{"compound": "LiEuSb", "space_group": "P-6m2", "method": "DFT (r2SCAN)", "bulk modulus [GPa]": 35}
{"compound": "TiNiP", "space_group": "P-62m", "method": "DFT (r2SCAN)", "bulk modulus [GPa]": 196}
{"compound": "MgTi2V2N5", "space_group": "Pm", "method": "DFT (r2SCAN)", "bulk modulus [GPa]": 284}
{"compound": "Sm2Rh15", "space_group": "R-3m", "method": "DFT (PBE)", "bulk modulus [GPa]": 190}